Relaxed structures from a DFT study of the reaction Zn-O + NH3 → Zn-NH2 + H-O of one molecule with one Zn-O bond in amorphous ZnSnO3

They can include metastable forms, forms that only their symmetry keeps from distorting, and reference structures, such as a clean host or a free molecule. Many lattices were held, and may come from another functional. Learned potentials proposed many of the starting structures, and made any amorphous part.

A cell of the film after the reaction (3 H, 1 N, 63 O, 21 Sn and 21 Zn atoms), relaxed in r2SCAN+rVV10:
109
Lattice="10.8357 0.1535 0.0463 0.1577 10.8303 0.1235 0.0515 0.1211 10.7823" pbc="T T T"
Zn 6.33 4.902 0.083
Sn 9.294 2.712 0.28
O 5.433 1.048 0.475
Sn 0.967 4.515 0.536
H 5.767 7.228 0.519
Sn 3.961 2.462 0.683
O 4.164 9.294 0.679
O 7.533 10.346 0.774
Zn 3.539 7.396 0.873
Zn 7.965 8.342 0.902
O 9.909 9.128 1.133
O 7.684 4.116 1.17
O 2.831 4.243 1.191
O 9.05 6.755 1.221
Zn 2.401 10.326 1.248
O 0.344 2.724 1.298
Sn 5.688 10.084 1.67
Sn 10.943 7.555 1.834
Sn 9.335 10.873 1.911
O 8.49 1.883 1.967
O 4.578 6.208 2.128
O 2.103 7.407 2.124
O 6.439 8.269 2.141
O 2.812 1.567 2.284
O 4.957 3.209 2.367
Zn 8.778 5.226 2.371
Zn 6.88 2.867 2.457
O 10.924 5.554 2.527
O 0.057 0.263 2.894
Sn 3.671 4.667 3.016
Sn 0.947 2.071 3.148
O 2.923 9.936 3.117
Sn 5.903 6.825 3.504
O 5.594 10.922 3.464
O 0.192 8.255 3.632
O 7.476 5.533 3.742
O 8.643 10.199 3.69
O 2.094 3.737 3.799
Sn 3.608 0.714 3.988
O 10.329 3.404 4.04
Sn 2.299 8.201 3.99
O 7.162 2.308 4.36
Zn 7.091 0.348 4.488
Sn 0.521 4.943 4.488
O 4.274 7.958 4.469
O 4.865 5.199 4.584
O 2.105 6.259 4.643
Sn 10.432 10.079 4.72
O 1.843 1.27 4.905
Zn 8.918 2.629 5.02
Zn 5.861 3.547 5.034
O 6.804 7.791 4.989
O 4.404 2.206 5.242
O 9.958 6.199 5.423
O 1.467 9.415 5.476
O 9.841 0.952 5.634
Zn 7.958 6.228 5.601
Sn 5.376 8.852 5.914
O 4.05 10.422 5.909
Zn 2.744 2.95 6.17
O 1.174 4.151 6.315
O 9.715 9.159 6.312
O 6.675 10.352 6.307
O 6.678 4.639 6.508
Zn 2.429 5.79 6.553
Zn 5.132 5.813 6.663
Zn 4.932 1.052 6.829
Sn 2.197 10.621 6.892
O 8.721 2.888 6.98
Sn 10.275 7.404 7.056
O 3.746 4.639 7.288
O 1.478 7.219 7.302
O 8.175 7.291 7.309
O 5.197 7.578 7.406
Zn 8.064 9.311 7.358
Sn 9.728 1.255 7.631
O 2.848 1.476 7.559
O 6.014 1.893 8.112
Sn 7.196 3.511 8.085
Zn 0.341 4.078 8.082
O 0.62 10.782 8.124
O 10.184 5.809 8.268
H 7.623 5.963 8.345
O 2.98 9.389 8.296
O 8.556 10.827 8.59
O 10.618 2.544 8.903
O 7.618 5.237 9.048
Zn 6.286 8.051 9.021
O 10.564 8.346 8.995
O 5.805 10.038 9.141
Zn 1.661 1.891 9.191
Zn 3.531 4.84 9.231
Sn 1.777 7.976 9.191
O 1.795 3.962 9.543
Sn 6.833 0.683 9.641
Zn 3.939 10.369 9.675
O 7.835 2.476 9.76
O 8.099 8.061 9.807
Sn 9.455 6.592 9.946
O 3.143 6.713 9.877
Zn 10.586 10.078 9.997
O 4.942 3.826 10.148
H 4.778 6.675 10.196
N 5.766 6.806 10.438
O 2.88 1.133 10.471
O 9.968 4.661 10.602
O 1.548 9.336 10.709
O 9.946 0.882 10.82
O 0.644 6.591 10.76

A cell of the film with the gas or its products, at a minimum along the reaction's path (3 H, 1 N, 63 O, 21 Sn and 21 Zn atoms), relaxed in r2SCAN+rVV10:
109
Lattice="10.7481 0.1436 -0.1822 0.1465 10.5261 0.0499 -0.184 0.0464 11.1782" pbc="T T T"
O 6.526 7.5 -0.015
O 6.522 1.899 0.082
O 1.596 6.572 0.483
Sn 4.741 8.207 0.579
Zn 6.256 5.558 0.755
O 5.79 9.938 0.782
O 0.121 1.222 0.913
O 9.374 3.996 0.877
Zn 7.826 8.799 0.878
O 4.523 6.301 1.042
O 9.178 7.107 1.001
Sn 2.941 5.169 1.205
O 3.612 1.434 1.398
O 1.541 3.687 1.431
Sn 0.316 7.747 1.496
O 9.111 10.265 1.614
Zn 5.625 1.322 1.811
O 1.308 9.293 2.181
O 4.198 4.035 2.379
O 7.229 5.134 2.353
O 6.966 7.986 2.472
O 4.026 8.524 2.46
Zn 3.089 10.302 2.465
Sn 10.607 0.49 2.577
Sn 8.557 3.498 2.611
Sn 2.764 2.646 2.855
Sn 8.531 6.688 2.935
O 2.289 6.118 2.973
O 6.881 2.458 3.111
O 10.583 7.208 3.16
O 1.663 1.051 3.291
O 4.89 0.214 3.4
O 9.816 2.192 3.46
Zn 5.678 4.144 3.608
O 9.469 4.999 3.625
Sn 5.831 8.967 3.743
Sn 2.985 7.625 4.08
O 1.736 3.727 4.236
O 10.373 9.966 4.241
Sn 0.679 5.417 4.321
O 3.892 2.363 4.512
O 8.331 7.712 4.649
O 2.718 9.445 4.744
O 4.906 7.492 4.79
Zn 6.961 1.522 4.859
O 6.99 10.019 5.021
Zn 3.639 0.562 5.127
O 6.728 4.854 5.054
Zn 0.197 2.482 5.245
O 1.772 6.708 5.44
Sn 8.934 9.514 5.503
Zn 3.057 3.546 5.785
Zn 7.557 6.491 5.835
Zn 1.117 9.8 5.765
O 8.629 1.03 6.031
O 0.137 4.333 5.976
O 1.388 1.145 6.093
O 5.89 2.343 6.194
H 9.627 5.258 6.364
O 10.534 8.848 6.601
O 4.205 4.884 6.655
Zn 4.565 6.816 6.676
H 9.85 6.888 6.695
Sn 6.245 4.157 6.883
N 9.227 6.091 6.858
O 4.577 10.545 6.903
Zn 6.468 10.051 7.138
O 7.993 8.88 7.214
O 6.374 6.289 7.333
Zn 1.518 7.267 7.287
O 3.277 8.031 7.297
O 10.471 2.64 7.603
Zn 4.767 1.82 7.749
O 2.911 2.836 7.704
H 8.984 5.992 7.847
Sn 8.664 1.808 7.902
O 7.941 3.69 7.864
Zn 0.23 4.344 7.936
Sn 1.409 1.526 8.077
O 1.838 5.415 8.293
O 6.823 1.004 8.394
Sn 3.818 9.481 8.501
O 1.924 10.16 8.514
Sn 9.503 8.73 8.552
O 9.774 0.173 8.743
O 5.365 3.544 8.698
Sn 3.662 4.661 8.749
O 0.546 7.669 8.943
O 5.745 8.998 8.928
Sn 6.452 6.951 9.248
O 4.512 6.403 9.258
O 8.499 7.155 9.305
O 4.176 0.825 9.493
O 10.413 4.812 9.772
Zn 1.002 6.088 9.905
O 1.363 2.101 10.017
O 8.928 2.258 10.016
Zn 7.003 3.284 9.952
Sn 6.047 0.293 10.144
Zn 1.401 9.123 10.095
O 7.026 5.171 10.324
O 7.929 9.77 10.33
O 3.246 8.848 10.425
O 3.221 4.135 10.657
Zn 8.876 5.694 10.733
Sn 9.318 0.4 10.826
Zn 3.194 2.104 10.768
O 10.505 9.123 10.827
Sn -0.027 3.072 11.169

A cell of the film after the reaction (3 H, 1 N, 63 O, 21 Sn and 21 Zn atoms), relaxed in r2SCAN+rVV10:
109
Lattice="10.7481 0.1436 -0.1822 0.1465 10.5261 0.0499 -0.184 0.0464 11.1782" pbc="T T T"
O 6.487 7.521 -0.015
O 6.48 1.94 0.105
O 1.565 6.562 0.466
Sn 4.715 8.241 0.603
Zn 6.237 5.581 0.749
O 5.756 9.968 0.801
O 0.108 1.216 0.906
O 9.314 3.966 0.866
Zn 7.81 8.793 0.86
O 4.493 6.315 0.987
O 9.155 7.12 1.018
Sn 2.927 5.18 1.193
O 3.578 1.436 1.433
O 1.517 3.71 1.478
Sn 0.307 7.761 1.477
O 9.099 10.244 1.61
Zn 5.593 1.319 1.841
O 1.298 9.324 2.155
O 4.184 4.081 2.422
O 7.186 5.148 2.361
O 6.961 8.016 2.484
O 4.009 8.502 2.49
Sn 10.573 0.471 2.559
Sn 8.501 3.486 2.587
Zn 3.058 10.302 2.563
Sn 2.766 2.669 2.868
Sn 8.495 6.715 2.944
O 2.264 6.15 2.951
O 6.841 2.453 3.128
O 10.566 7.258 3.156
O 1.584 1.124 3.339
O 4.856 0.19 3.427
O 9.763 2.178 3.417
O 9.477 5.016 3.518
Zn 5.71 4.179 3.63
Sn 5.814 8.95 3.776
Sn 2.979 7.603 4.13
Sn 0.672 5.431 4.208
O 1.781 3.776 4.302
O 10.371 9.99 4.259
O 3.88 2.335 4.508
O 8.313 7.652 4.703
O 2.684 9.452 4.708
O 4.891 7.468 4.808
Zn 6.966 1.524 4.895
Zn 0.35 2.33 5.046
O 6.991 10.008 5.025
O 6.87 4.798 5.072
Zn 3.652 0.549 5.166
O 1.716 6.648 5.437
Sn 8.928 9.486 5.503
O 10.672 4.323 5.6
H 9.71 4.454 5.6
Zn 3.159 3.551 5.794
Zn 1.123 9.795 5.805
O 8.614 1.015 6.043
Zn 7.903 6.285 5.957
O 1.426 1.138 6.123
O 5.864 2.378 6.188
O 4.248 4.92 6.64
O 10.55 8.876 6.605
Zn 4.651 6.854 6.735
H 10.063 6.869 6.73
Sn 6.261 4.179 6.903
O 4.598 10.543 6.912
N 9.487 6.1 7.087
O 3.27 8.063 7.229
O 8.02 8.881 7.235
Zn 6.485 10.023 7.177
O 6.483 6.298 7.32
Zn 1.574 7.162 7.316
O 10.463 2.691 7.647
O 2.961 2.835 7.694
Zn 10.559 4.611 7.749
Zn 4.806 1.822 7.768
Sn 8.671 1.795 7.908
O 7.953 3.678 7.872
H 9.052 6.42 7.964
Sn 1.411 1.605 8.093
O 1.775 5.319 8.246
O 6.806 1.019 8.401
Sn 9.569 8.724 8.522
Sn 3.798 9.488 8.491
O 1.926 10.224 8.531
O 5.369 3.572 8.71
Sn 3.633 4.655 8.73
O 9.771 0.175 8.752
O 5.728 9.003 8.921
O 0.621 7.692 8.955
O 4.508 6.421 9.138
Sn 6.457 6.976 9.242
O 8.493 7.247 9.392
O 4.165 0.838 9.504
O 10.382 4.834 9.858
Zn 1 6.052 9.867
O 1.368 2.132 10.045
O 8.905 2.254 10.021
Zn 7.006 3.303 9.965
Zn 1.403 9.171 10.105
Sn 6.025 0.33 10.166
O 7.016 5.201 10.321
O 3.242 8.843 10.412
O 7.884 9.812 10.354
O 3.221 4.147 10.66
Sn 9.299 0.399 10.821
Zn 3.196 2.106 10.789
Zn 8.859 5.721 10.761
O 10.492 9.128 10.814
Sn -0.047 3.074 11.188

A cell of the film after the gas was taken out (63 O, 21 Sn and 21 Zn atoms), relaxed in r2SCAN+rVV10:
105
Lattice="10.7481 0.1436 -0.1822 0.1465 10.5261 0.0499 -0.184 0.0464 11.1782" pbc="T T T"
O 6.614 7.5 -0.053
O 6.529 1.932 0.102
O 1.51 6.426 0.278
Zn 6.271 5.552 0.646
Sn 4.835 8.223 0.578
O 5.805 9.984 0.793
O 0.172 1.168 0.855
O 9.316 3.924 0.873
Zn 7.928 8.776 0.862
O 4.551 6.302 0.985
Sn 2.919 5.215 1.142
O 9.261 7.065 1.074
O 3.546 1.541 1.506
O 1.499 3.728 1.47
Sn 0.491 7.572 1.618
O 9.069 10.311 1.552
Zn 5.566 1.328 1.826
O 1.31 9.284 2.217
O 7.174 5.132 2.3
O 4.075 8.562 2.434
Sn 10.553 0.435 2.508
O 6.977 8.048 2.458
Sn 8.483 3.471 2.611
O 3.977 4.252 2.63
Zn 3.065 10.35 2.598
O 2.106 6.432 2.685
Sn 2.619 2.754 2.941
Sn 8.441 6.677 2.959
O 6.778 2.482 3.1
O 10.467 7.233 3.316
O 1.512 1.155 3.362
O 9.699 2.116 3.426
O 4.828 0.261 3.482
Zn 5.665 4.241 3.612
O 9.357 4.953 3.68
Sn 5.79 8.986 3.737
Sn 2.997 7.593 4.022
O 10.376 9.994 4.235
O 3.661 2.46 4.607
O 1.299 3.81 4.719
O 4.9 7.445 4.724
O 8.214 7.608 4.724
O 2.727 9.43 4.668
Zn 6.951 1.497 4.828
Sn 0.299 5.56 4.755
O 6.868 4.81 5.021
O 6.999 10.004 4.979
Zn 0.222 2.091 5.133
Zn 3.574 0.624 5.223
O 1.899 6.59 5.404
Sn 8.92 9.427 5.434
Zn 1.153 9.679 5.753
Zn 2.963 3.705 5.904
O 8.648 0.971 5.974
Zn 8.117 6.196 5.996
O 1.503 1.002 6.136
O 5.889 2.345 6.148
O 10.012 5.766 6.317
O 10.555 8.785 6.496
O 4.311 4.921 6.648
Zn 4.757 6.851 6.649
Sn 6.288 4.156 6.824
O 4.619 10.55 6.913
Zn 6.501 10.016 7.148
O 3.386 8.049 7.238
O 8.04 8.872 7.197
O 10.507 2.674 7.302
O 6.633 6.257 7.262
Zn 1.721 7.081 7.295
O 3.025 2.801 7.727
O 8.08 3.668 7.725
Sn 8.729 1.707 7.838
Zn 4.835 1.816 7.755
Zn 9.913 4.518 7.78
Sn 1.443 1.6 8.074
O 1.958 5.3 8.203
O 6.866 1.018 8.373
Sn 9.663 8.615 8.369
Sn 3.841 9.489 8.508
O 1.974 10.235 8.631
O 5.492 3.553 8.67
O 9.986 10.614 8.73
Sn 3.759 4.654 8.764
O 0.706 7.645 8.879
O 5.792 9.007 8.907
O 4.668 6.399 9.148
Sn 6.591 6.98 9.177
O 8.64 7.107 9.21
O 4.23 0.835 9.533
O 10.288 4.747 9.737
Zn 0.946 5.913 9.686
O 8.984 2.19 9.93
O 1.364 2.216 9.993
Zn 7.064 3.272 9.996
Zn 1.462 9.025 10.14
Sn 6.106 0.317 10.157
O 7.119 5.173 10.272
O 7.947 9.76 10.312
O 3.322 8.782 10.411
Sn 9.413 0.286 10.749
O 3.356 4.113 10.698
Zn 3.197 2.081 10.801
Zn 8.918 5.76 10.786
O 10.583 9.025 10.897
Sn -0.068 3.045 11.178
